Computed values

At the r²SCAN+rVV10 level, benzaldehyde adsorbed on amorphous SiO2 with 2.1 OSiMe3 and 2.1 OH per nm² (coverage 0.69 per nm², intact) (remark: one small patch, and a learned potential made the glass; the surface is metastable, as it has a lower form; at best metastable, as a reacted form is lower in r2SCAN+rVV10) shows a distortion energy of the surface on adsorption of 0.26 eV, a distortion energy of the adsorbate, E$_{dist}$,ads of 0.02 eV, an interaction energy between the distorted adsorbate and distorted surface of -1.04 eV and a non-local dispersion part of the adsorption energy of -0.47 eV.